Relaxed structures from a DFT study of B on N's site next to O on N's site in BN (P63/mmc); at the measured lattice

They can include metastable forms, forms that only their symmetry keeps from distorting, and reference structures, such as a clean host or a free molecule. Many lattices were held, and may come from another functional. Learned potentials proposed many of the starting structures, and made any amorphous part.

A supercell with the defect (85 B, 82 N and 1 O atoms, net moment 1 μB), relaxed in HSE06:
168
Lattice="-8.764 6.5056 -6.661 -8.764 6.5056 6.661 8.764 6.5056 -6.661" pbc="T T T"
B -1.23 13.745 -12.151
B -1.293 12.228 -11.855
O 0.041 11.51 -11.67
B -1.252 13.735 -8.357
B -6.26 9.397 -8.34
B -3.757 9.396 -8.328
B -1.253 9.396 -8.33
B 1.253 9.396 -8.332
B 3.758 9.395 -8.344
N -5.008 10.119 -8.33
N -2.504 10.119 -8.334
N 0 10.119 -8.344
N 2.504 10.119 -8.339
B -5.007 11.565 -8.333
B -2.504 11.566 -8.343
B -0.002 11.567 -8.339
N -6.259 12.288 -8.326
N -3.755 12.288 -8.34
N -1.252 12.287 -8.349
B -6.259 13.733 -8.327
B -3.754 13.734 -8.345
N -5.008 14.456 -8.331
N -2.504 14.456 -8.345
B -5.007 15.901 -8.333
N -6.261 16.625 -8.325
B -8.671 8.022 -5.175
B 6.181 8.012 -5.197
N 6.251 5.019 -4.997
N -6.255 5.072 -4.987
N -3.746 5.077 -4.996
N -1.247 5.078 -5.004
N 1.251 5.078 -4.993
N 3.754 5.075 -4.98
B -7.467 5.822 -5.005
B -4.987 5.804 -4.983
B -2.493 5.803 -4.997
B 0.003 5.802 -4.997
B 2.501 5.802 -4.981
B 5.004 5.807 -5.01
N -7.448 7.244 -4.995
N -4.972 7.244 -4.966
N -2.489 7.247 -4.993
N -0.002 7.247 -4.993
N 2.481 7.247 -4.972
N 4.955 7.253 -5.024
B -6.209 7.974 -4.96
B -3.729 7.973 -4.981
B -1.244 7.973 -4.997
B 1.242 7.973 -4.985
B 3.725 7.975 -4.979
N -6.23 9.421 -4.964
N -3.737 9.418 -4.988
N -1.245 9.418 -5.003
N 1.247 9.419 -4.992
N 3.74 9.426 -4.981
N -8.716 9.457 -5.015
B -10.01 10.132 -5.024
B -4.986 10.142 -4.98
B -2.491 10.143 -5.003
B 0.003 10.143 -5.004
B 2.497 10.144 -4.988
B -7.48 10.162 -4.967
N -10.008 11.586 -4.984
N -7.487 11.603 -4.965
N -4.99 11.588 -4.991
N -2.494 11.588 -5.014
N 0.003 11.588 -5.015
B -8.753 12.3 -4.974
B -6.238 12.312 -4.98
B -3.742 12.31 -5.007
B -1.245 12.312 -5.018
N -8.752 13.748 -4.973
N -6.242 13.756 -4.988
N -3.745 13.756 -5.014
N -1.246 13.756 -5.026
B -10.007 14.458 -4.97
B -7.496 14.455 -4.977
B -4.992 14.476 -5.001
B -2.494 14.478 -5.019
N -10.001 15.911 -4.966
N -7.493 15.908 -4.974
N -4.996 15.923 -5
B -8.741 16.574 -4.972
B -6.239 16.636 -4.987
N -1.252 12.284 -1.756
N -2.506 14.457 -1.75
B -2.503 2.889 -1.711
B 0 2.889 -1.71
N -3.756 3.613 -1.691
N -1.252 3.613 -1.701
N 1.253 3.614 -1.686
B -6.26 5.059 -1.674
B -3.756 5.058 -1.672
B -1.252 5.057 -1.675
B 1.253 5.058 -1.671
N -7.513 5.782 -1.688
N -5.008 5.782 -1.669
N -2.504 5.781 -1.667
N 0 5.781 -1.666
B -7.514 7.23 -1.681
B -5.009 7.228 -1.664
B -2.505 7.226 -1.661
B 0 7.226 -1.661
N -3.756 7.95 -1.66
N -1.252 7.95 -1.66
N -8.764 7.951 -1.683
N -6.26 7.951 -1.67
N 1.252 7.95 -1.658
B -11.267 9.395 -1.684
B -8.764 9.396 -1.682
B -6.26 9.397 -1.668
B -3.756 9.396 -1.669
B -1.254 9.395 -1.675
B 1.252 9.395 -1.668
N -12.52 10.119 -1.672
N -10.016 10.119 -1.678
N -7.511 10.119 -1.67
N -5.007 10.119 -1.667
N -2.504 10.118 -1.683
N 0 10.119 -1.672
B -15.025 11.565 -1.675
B -12.52 11.564 -1.668
B -10.016 11.563 -1.67
B -7.511 11.565 -1.667
B -5.006 11.566 -1.677
B -2.503 11.566 -1.715
B -0.003 11.566 -1.716
N -13.773 12.287 -1.665
N -11.268 12.287 -1.663
N -8.764 12.287 -1.664
N -6.259 12.288 -1.669
N -3.755 12.288 -1.702
B -13.773 13.734 -1.669
B -11.269 13.732 -1.661
B -8.764 13.732 -1.663
B -6.258 13.733 -1.672
B -3.754 13.734 -1.712
B -1.252 13.734 -1.725
N -15.024 14.456 -1.682
N -12.52 14.456 -1.662
N -10.016 14.456 -1.663
N -7.512 14.456 -1.668
N -5.008 14.456 -1.691
N -2.534 2.949 1.624
N -7.511 7.251 1.649
B -8.761 7.973 1.643
N -11.26 9.417 1.644
N -8.761 9.417 1.646
B -10.009 10.14 1.648
B -3.771 3.656 1.676
N -6.265 5.085 1.667
N -3.764 5.099 1.689
B -7.512 5.806 1.653
B -5.015 5.808 1.678
B -2.5 5.798 1.685
N -5.013 7.249 1.676
N -2.497 7.245 1.69
B -6.262 7.973 1.665
B -3.759 7.956 1.691
N -6.261 9.417 1.669
N -3.763 9.395 1.702
B -12.506 10.139 1.656
B -7.511 10.14 1.66
B -5.011 10.136 1.685
B -2.519 10.103 1.701
N -8.762 7.952 4.913
N -7.513 5.782 4.973
B -7.514 7.23 4.953
